Within LDA, a (101)-oriented tetragonal CrRu5Si4 surface (P4/mmm, tetragonal) (8.5-Å-thick slab) (remark: not the ground state) is found to have a calculated band gap E_g of 0.0 eV.
Within HSE06, a (100)-oriented monoclinic Au2Ag8In surface (C2/m, monoclinic) (14.2-Å-thick slab) is found to have a calculated band gap E_g of 0.0 eV.
A Sc atom occupying a Ti lattice site (site 2 of 2) in hexagonal Ti4InC2P (P-6m2, hexagonal) (1/16 substitution) was studied in HISS, where its mean density of states in a window of roughly ±0.4 eV centred on E_F equals 0.336 states/eV per atom.
Within vdW-DF-C09, a P atom occupying a Mg lattice site in cubic Mg2Ge (1/16 substitution) (remark: doubtful: it includes the strain energy of another functional's geometry) is found to have a substitution energy of 1.9 eV.
Within HSE12s, a neutral Ge-on-Bi antisite defect (5-fold site) in tetragonal Ba2GeBi5 (I4mm, tetragonal) (32-atom host supercell) (remark: doubtful: the cells may differ in a second way, such as a distortion that only some of them made, so their differences needn't come from the stated change) is found to have a mean density of states in a window of roughly ±0.4 eV centred on E_F of 0.420 states/eV per atom.
The (100) surface of YPtZnAl2 (I4mm) (12.2 Å film) was studied in r2SCAN, where its average nearest-neighbor distance equals 2.587 Å, its extent of the slab's atomic coordinates along the surface normal equals 10.51 Å and its minimum interatomic distance equals 2.423 Å.
Within r²SCAN+SOC, an Ag atom occupying a Cu lattice site (next to 8 Al, 1 Cu and 5 Ir) in tetragonal Ir2Ni3Cu3Al8 (P4mm, tetragonal) (1/6 substitution) (remark: doubtful: it includes the strain energy of another functional's geometry) is found to have a substitution energy of 0.8 eV.
A neutral Au monovacancy in monoclinic Ba8RhAu2Cu (P2/m, monoclinic) (24-atom host supercell) was studied in r2SCAN, where its average outward movement of the atoms coordinating the defect site equals 0.044 Å and its maximum atomic displacement in the host lattice equals 0.095 Å.
Within r2SCAN, a Zn atom occupying an Ag lattice site in tetragonal LaAg2Al2 (I4/mmm, tetragonal) (1/10 substitution) is found to have a mean density of states in a window of roughly ±0.4 eV centred on E_F of 0.542 states/eV per atom.
The (010) surface of La6PSb5 (C2/m) (20.3 Å film) was studied in r²SCAN+SOC, where its electron work function equals 3.7 eV.
Within HSE06, monoclinic HfZrTa4Mo2C6 (Pm, monoclinic) is found to have an E_form of -0.6 eV atom⁻¹.
Within LDA, rhombohedral Sc2MnMoO6 (R3, rhombohedral) (remark: doubtful) is found to have a magnetic moment per atom of 0.3 μB/atom.
The (010) surface of TaCo (Cmcm) (12.4 Å film) was studied in r2SCAN, where its mean density of states in a window of roughly ±0.2 eV centred on E_F equals 1.018 states/eV per atom.
a (110)-oriented orthorhombic La2Ni2Ga surface (Cmmm, orthorhombic) (11.3-Å-thick slab) was studied in r2SCAN, where its surface energy γ equals 1.2 J/m².
Within HSE06, a (100)-oriented tetragonal AgCuAl2Se4 surface (I-42m, tetragonal) (8.4-Å-thick slab) is found to have a surface energy γ of 0.9 J/m².
Within PBEsol, a (10-11)-oriented rhombohedral PdPt2Sb2 surface (R-3m, rhombohedral) (10.3-Å-thick slab) is found to have a surface energy γ of 1.1 J/m².